Simulation summary

a shorted FeCAP made of (001)-oriented Pca21 HfO₂ and W(110) electrodes (8 cation planes thick, bcc W strained to fit the film, abrupt single-domain model, polarization counted from cubic fluorite, with 1/2 N added for each outermost cation at its top interface, polarized away from the top interface, planes counted from the interface that the polarization points away from) was studied in r2SCAN+rVV10 (remark: not checked against measurements), where its local cation–anion polar displacement normal to the interface at cation plane 2 equals 0.28 Å, its local cation–anion polar displacement normal to the interface at cation plane 3 equals 0.30 Å, its local cation–anion polar displacement normal to the interface at cation plane 4 equals 0.30 Å, its local cation–anion polar displacement normal to the interface at cation plane 5 equals 0.30 Å, its local cation–anion polar displacement normal to the interface at cation plane 6 equals 0.31 Å and its local cation–anion polar displacement normal to the interface at cation plane 7 equals 0.31 Å.
An O atom (bonded to C and Hf) of intact adsorbed Hf(OiPr)4 on bare Mo(110) (coverage 0.65 per nm²) was studied in r2SCAN on r2SCAN+rVV10 geometries (remark: a charge-transfer final state, so the main line may lie higher), where its net Bader charge of the core-ionized oxygen atom, core-hole charge included equals -0.72 e and its increase in the adsorbate's Bader electron population with the core hole (an overestimate of the charge transfer) equals 0.69.
Within DD-r2SCAN, the Sb vacancy (VSb) in GaSb (net spin 0 μB at charge +1 and 1 μB at charge 0) (remark: one charge is never the lowest (negative U); one vibration describes it poorly; such values missed their lab check) is found to have a Huang–Rhys factor S for relaxation in charge state +1 from the geometry of charge state 0 of 36, an effective vibrational quantum ħΩ at charge +1 along the generalized coordinate Q between charge states +1 and 0 of 10 meV, a Huang–Rhys factor S for relaxation in charge state 0 from the geometry of charge state +1 of 32 and an effective vibrational quantum ħΩ at charge 0 along the generalized coordinate Q between charge states +1 and 0 of 10 meV.
A Zn atom (neighbours O at 1.91, 1.96 and 2.17 Å; H at 1.59 Å; nearest metal In at 2.96 Å; 1.59 Å from the defect) at two interstitial H from a split H2 (charge 0; as one H on metal and a hydroxyl; the metals nearest to either H are Zn at 1.6 Å, Ga at 2.4 Å, Zn at 2.5 Å, Ga at 2.6 Å and Zn at 2.7 Å) in a-InGaZnO₄ (low density, 5.53 g/cc) was studied in LAK on r2SCAN geometries (remark: such values missed their lab check; a learned potential made the glass), where its ⁶⁷Zn NMR quadrupolar coupling parameter C_Q equals 37.4 MHz and its asymmetry parameter η of the electric field gradient tensor equals 0.41.
Within r2SCAN, an O atom (bonded to 1 Ga and 3 Zn; to 1 Ga and 2 Zn without the defect; 3.69 Å from the defect) at an O vacancy (charge +2; the missing O was bonded to 1 Ga and 2 Zn; nearest metals Zn at 2.1 Å, Zn at 2.1 Å, Ga at 2.5 Å, Zn at 2.9 Å and Zn at 3.3 Å) in amorphous gallium-zinc oxide (1:2 Ga:Zn) (remark: not checked against measurements; a learned potential made the glass; includes a lasting rearrangement of the glass; without the cell's charged background, about 0.2 eV higher per unit of positive charge; with the core hole its sign may differ) is found to have a ΔEB(O 1s, initial state) with respect to the pristine-film O average of 0.13 eV and an initial-state oxygen 1s core-electron binding energy minus that of the same atom without the defect of 0.59 eV.
Within ωB97M-V/SMD//B3LYP-D4, the Ge-Ge bond oxidation by aqueous H₂SO₅ in wet etching of germanium (modeled as a GeH(GeH₃)₂-GeH₃ cluster) (3 further explicit waters, etchant at 1 mol/L, its parts already together, one-step oxidation) (remark: this method missed its lab check; B3LYP-D4 and ωB97M-V disagree, so the saddle may be misplaced; probably too high, as this functional overestimates saddles with a long O-O bond; ωB97M-V's barriers for Ge and SiGe are far above those from measured etch rates) is found to have a gas-phase electronic contribution to the activation free energy at 25 °C of 76.9 kJ/mol, an implicit solvation contribution to the free energy barrier at 25 °C of 16.5 kJ/mol, a zero-point energy contribution to the Gibbs free energy of activation at 25 °C of -2.4 kJ/mol, a thermal enthalpy term in the activation free energy at 25 °C of 3.9 kJ/mol and an entropy term (-TΔS) of the free energy barrier at 25 °C of 48.6 kJ/mol.
Within ωB97M-V/C-PCM//B3LYP-D4, the aqueous cleavage of the Si-Si bond of SiH2(SiH3)-SiH3 (a cluster model of silicon) by OH⁻ (4 further explicit waters, etchant at 1 mol/L, associative path) (remark: this method missed its lab check) is found to have a ΔG of the product complex vs. separated reactants (25 °C) of -69.0 kJ/mol.
Within HSE06, the Zn interstitial (Znᵢ) in rhombohedral LaAlO₃ (space group R-3c) (remark: a lower state may be missing; a further charge may be stable; this method missed its lab check) is found to have a highest thermodynamically stable charge state of 2 e.
An As–P defect pair (AsN–PN) in GaN (in its lowest form at each charge) was studied in r2SCAN (remark: not checked against measurements), where its ε(0/1+) − Ev equals 0.69 eV, its pressure derivative of the (+1/0) level position above the valence-band maximum equals 5 meV/GPa and its ∂(E_CBM − ε(+1/0))/∂P equals 31 meV/GPa.
An O atom (bonded to 2 Si at 1.60 to 1.64 Å with an angle of 150°; 3.0 Å from the defect's centre; 4.2 Å into the amorphous SiO2 from the interface) at interstitial H (charge -1; 4.5 Å into the amorphous SiO2 from the interface) in a stack of film of SiO₂ on (001) Si₀.₇₅Ge₀.₂₅ fully strained to Si was studied in r2SCAN ΔSCF on HSE06 geometries (remark: atoms' shifts narrowly missed their lab check; one small model of the interface; the alloy is an ordered stand-in), where its O 1s BE shift (reference: mean peak position inside the amorphous SiO₂, defect absent) equals -1.08 eV.
The recoil ejection of H from the surface of clean Si(100)-p(2×2) buckled-dimer surface after addition of 6.8 HCl per nm² (kick along the outward normal to the H atom, which has 1 H-Si bond to the surface and lies 1.87 Å below the highest atom, 1.18 nm² cell at 0 K, one trajectory after a recoil of 3.861 eV) was studied in r2SCAN molecular dynamics, where its magnetic moment from the spin density inside the H's atomic spheres at a simulation time of 2.1 fs equals 0.00 Bohr magnetons, its magnetic moment from the spin density inside the H's atomic spheres at a simulation time of 4.93 fs equals 0.00 Bohr magnetons, its magnetic moment from the spin density inside the H's atomic spheres at a simulation time of 9.61 fs equals 0.32 Bohr magnetons, its magnetic moment from the spin density inside the H's atomic spheres at a simulation time of 18.1 fs equals 0.36 Bohr magnetons, its magnetic moment from the spin density inside the H's atomic spheres at a simulation time of 29.1 fs equals 0.38 Bohr magnetons and its magnetic moment from the spin density inside the H's atomic spheres at a simulation time of 40.05 fs equals 0.38 Bohr magnetons.
the aqueous cleavage of the Ge-Ge bond of Ge(OH)-Ge at a corner of a ten-atom cage cut from germanium and capped with H, as on a (111) face (a cluster model of germanium) by water (3 further explicit waters, in pure water, associative path) was studied in r2SCAN-D4/SMD//B3LYP-D4 (remark: this method missed its lab check), where its complexation free energy at 25 °C (reactant complex minus separated reactants) equals 9.2 kJ/mol, its relative Gibbs energy of intermediate 1 (adduct, 25 °C, separated reactants = 0) equals 115.3 kJ/mol, its Gibbs free energy of the second intermediate (bond cleaved, new group on the central atom) relative to the separated reactants at 25 °C equals 126.5 kJ/mol, its ΔG(isolated reactants → IM3) at 25 °C (bond broken and new group on the center in IM3) equals 127.9 kJ/mol and its ΔG of the product complex vs. separated reactants (25 °C) equals 26.8 kJ/mol.
Within r2SCAN-D4//ωB97X-D3(BJ), the product complex of the gas-phase silylation WOF4 + Si2Cl6 → WO(SiCl3)F3 + SiCl3F (singlet) (remark: not checked against measurements) is found to have an enthalpy relative to the separated reactants at 298 K of -23.0 kJ/mol.
An N atom (in a molecule with no bond to the surface; bonded to H and 2 C; accepting an H bond from O) of intact adsorbed HNEt2 on amorphous SiO2 with 4.1 OH per nm² (coverage 0.69 per nm²) was studied in HSE06 ΔSCF on r2SCAN+rVV10 geometries (remark: not checked against measurements; one small patch, and a learned potential made the glass; the surface is metastable, as it has a lower form; at best metastable, as a reacted form is lower), where its core-level N 1s binding-energy shift (relative to N bonded to H and 2 C in gaseous HNEt2) equals 0.65 eV.
Within r2SCAN, vacancy-assisted Bi migration in cubic HfN (space group Fm-3m) (on Hf's site, paired with a vacancy of Hf) (remark: not checked against measurements) is found to have a binding energy of the solute–vacancy pair (positive values mean binding) of 0.33 eV.
An Al–Zr defect pair (AlY–ZrY) in C-type Y₂O₃ (charge -1, on the Y site with 6 O at 2.25 to 2.33 Å) was studied in r2SCAN (remark: such values missed their lab check, which had only other elements), where its Y 3d binding energy shift relative to defect-free bulk in the initial-state approximation (single atom 3.1 Å from the defect centre) equals -0.30 eV, its Y 3d binding energy shift relative to defect-free bulk in the initial-state approximation (single atom 3.4 Å from the defect centre) equals -0.36 eV, its Y 3d binding energy shift relative to defect-free bulk in the initial-state approximation (single atom 3.8 Å from the defect centre) equals -0.21 eV, its Y 3d binding energy shift relative to defect-free bulk in the initial-state approximation (single atom 4.3 Å from the defect centre) equals -0.40 eV, its yttrium 3d initial-state core-level shift (CLS) in binding energy with respect to the pristine crystal, for the one atom with the lower value among 2 inequivalent types 4.5 Å from the center of the defect equals -0.52 eV and its initial-state Y 3d core-level shift (CLS, binding-energy scale) from pristine bulk for one atom in the shell 4.5 Å from the defect center, higher in value of the shell's 2 site classes equals -0.42 eV.